{"compound": "Fr2Mn2BrCl5", "space_group": "#38", "system": "+0.8% [100] uniaxial strain", "method": "r2SCAN meta-GGA", "remark": "not the ground state", "lowest optical phonon frequency at Γ (imaginary shown as negative) [1/cm]": 24.47}
{"compound": "NbFe5", "space_group": "#216", "system": "at 6 GPa", "method": "PET-OMat-S (machine-learned potential)", "lowest optical phonon frequency at Γ (imaginary shown as negative) [1/cm]": 139.9}
{"compound": "Ti3InN", "space_group": "Pmmm", "system": "on the lattice of Zr3InN", "method": "HSE06 hybrid DFT", "calculated VBM–CBM gap [eV]": 0.00}
{"compound": "Zr3Cu2AuGa3Sn3", "space_group": "#2", "method": "MACE-MPA-0 (machine-learned potential)", "formation energy from the elements [eV/atom]": -0.37}
{"compound": "SrPdO3", "space_group": "P63mc", "method": "r2SCAN meta-GGA", "electron effective mass m* [m₀]": 1.74}
{"compound": "ordered Ga0.8Al0.2N", "space_group": "#160", "method": "r2SCAN meta-GGA", "density [g/cm3]": 5.581, "mean NN distance [Å]": 1.928, "a-axis lattice constant [Å]": 3.162, "cell length c [Å]": 38.74, "mean distance between the nitrogen site and the 4 closest atoms [Å]": 1.937}
{"compound": "In4AsPSb2", "space_group": "#82", "method": "PBEsol+D3(BJ)", "remark": "doubtful: it includes the strain energy of another functional's geometry", "energy relative to the composition-weighted average of In2AsSb and In2PSb in their I-42d forms [meV per atom]": 0.548}
{"compound": "ZnInAlS4", "space_group": "I-4", "system": "+3% biaxial strain in the (100) plane", "method": "r2SCAN meta-GGA", "cell length c [Å]": 10.73, "density [g/cm3]": 3.417, "mean NN distance [Å]": 2.313, "distance from zinc to the closest atom in its first coordination shell [Å]": 2.355, "d_max from Zn to its first coordination shell [Å]": 2.358, "εzz (z normal to the (100) plane) [%]": -3.360}
{"compound": "CaMnCr4Se8", "space_group": "F-43m", "method": "DFT (PBEsol)", "volume per atom [Å3/atom]": 22.0}
{"compound": "Sc2ZrMg", "space_group": "Pmm2", "method": "DFT (PBEsol)", "calculated VBM–CBM gap [eV]": 0.00}
{"compound": "Sn3Si5GeC3", "space_group": "Cm", "system": "+3% biaxial strain in the (001) plane, other dimensions held", "method": "HISS+SOC", "calculated lowest direct bandgap [eV]": 0.446, "strain-induced change in total energy [meV per atom]": 28.05, "average in-plane normal stress (+ tensile, − compressive) [GPa]": 7.851}
{"compound": "LaZnP", "space_group": "Cmcm", "method": "r2SCAN meta-GGA", "volume per atom [Å3/atom]": 20.9}
{"compound": "InGaBAlP4", "space_group": "Pm", "system": "-3.6% uniaxial strain along [001]", "method": "MACE-MPA-0 (machine-learned potential)", "volume per atom [Å3/atom]": 19.5}
{"compound": "Mn2CoAl", "space_group": "#216", "system": "+1.5% biaxial strain parallel to (110)", "method": "r2SCAN+rVV10", "remark": "doubtful: the run may have ended in a false, metastable or unconverged electronic or spin state", "highest spin magnetic moment among all atomic sites [Bohr magnetons]": 3.669}
{"compound": "LaZn2GaAl", "space_group": "#44", "method": "AM05", "remark": "doubtful: it includes the strain energy of another functional's geometry", "formation energy from the elements [eV/atom]": -0.48}
{"compound": "ThSe2Cl2", "space_group": "C2/m", "system": "+3% biaxial strain in the (001) plane", "method": "rVV10", "volume per atom [Å3/atom]": 30.6}